Q: What does ωB97M-V//ωB97X-D3(BJ) give for gaseous Nb(NtBu)(NEt2) (name: (tert-butylimido)(diethylamido)niobium) (remark: a ground state's spin is unsure; spin-contaminated)?
A: The weight of Nb-centered 5s orbitals in the relaxed anion's excess-electron orbital is 62 %, the weight of Nb-centered 4d orbitals in the relaxed anion's excess-electron orbital is 28 %, the fraction of the excess-electron orbital not spanned by the occupied free-atom shells at the anion equilibrium geometry is 5 % and the r.m.s. radius of the attached electron's orbital in the geometry-optimised anion is 2.3 angstrom.